DFT results

When ZrSnPt3Se10 [P3m1] is calculated with r2SCAN+rVV10, the calculated energy band gap is 0.00 eV.